First-principles data

When a nanosheet of alpha-TiNBr (space group Pmmn) (layer count 2) is calculated with HSE06, the theoretical band gap is 1.61 eV.
We ran PBE+D3(BJ) on a sheet of ScInSe3 (space group P3m1) (1 layer) and found that its mean electron mass is 0.19 electron masses.